PBEsol ΔSCF on HSE06 geometries predicts that a C atom (bonded to 4 Si at 1.78 to 1.88 Å; 3.5 Å from the defect's centre; 1.6 Å into the 4H-SiC from the interface at the Si face (0001) of 4H-SiC) at interstitial H (charge +1; 1.6 Å into the amorphous SiO2 from the interface at the Si face (0001) of 4H-SiC) in a stack of nitrided SiO2 on the polar faces of 4H-SiC (remark: atoms' shifts narrowly missed their lab check; one small model of the interface) has a C 1s binding energy minus its average over interior sites of the 4H-SiC without the defect of 0.16 eV, an initial-state C 1s CLS vs. the mean line of the defect-free 4H-SiC interior of 0.09 eV and a final-state term of ΔBE(C 1s) vs. avg. BE inside defect-free 4H-SiC of 0.07 eV.

RPBE ΔSCF on r2SCAN+rVV10 geometries predicts that a C atom (bonded to 2 C and O, and to Si of the surface) of intact adsorbed acetylacetone (enol) on bare (001) surface of C54-TiSi$_2$ (coverage 0.64 per nm²) (remark: not checked against measurements; the thin slab distorts; the surface is metastable, as it has a lower form) has a core-level C 1s binding-energy shift (relative to C bonded to O and 2 C in gaseous Hacac, 1.31, 1.38 and 1.49 Å from its heavy neighbours, after adding the adsorbate-free surface's work function) of -2.95 eV.